Calculated properties

formula; space group; system; method; result
fcc Cu; -; point defect Mo(Cu), 1 in 27; DFT (r2SCAN); "cell length a 3.603 Å; average nearest-neighbor distance at the 12-coordinate dopant site 2.582 Å; atomic volume change ΔΩ/Ω0 2.201 %"
monoclinic Ag₂FeGeSe₄; Pm; -; DFT (LDA); maximum local spin moment 3.286 μB
Bi₄Sb₂SeTe₈; -; 2D sheet; DFT (LDA); VBM depth below vacuum 5.44 eV
BaAu3Ge; C2/m; -; r2SCAN+rVV10; DOS within ~0.4 eV of EF 0.362 states/eV per atom
ScNi; Pm-3m; (110) surface, 13.3 Å film; DFT (LDA); work function 3.75 eV
monoclinic gadolinium bismuth sulfide GdBiS₃; Cm; -; MACE-MPA-0 (machine-learned potential); "G_Hill 10.70 GPa; VRH-averaged elastic modulus E 28.39 GPa; frequency of the highest optical mode at Γ in the computed cell 303.6 cm^-1; ν_VRH 0.326; longitudinal acoustic velocity (polycrystalline average) 2.860 km/s; transverse wave speed cT in a polycrystalline solid 1.453 km/s"
NaMgSO4F; C2/c; neutral F vacancy, 32-atom cell; DFT (r2SCAN); maximum atomic displacement in the host lattice 0.084 Å
NiBi2F8; -; sheet; DFT (r2SCAN); "cell length a 3.490 Å; lattice constant b 19.31 Å; height difference Δz between the highest and lowest atoms 2.827 Å"